1. intermetallic VRuIrGa in F4̄3m, No. 216: MACE-MPA-0 (machine-learned potential) lowest optical-branch frequency at the BZ center (negative for an imaginary mode) 164.7 cm-1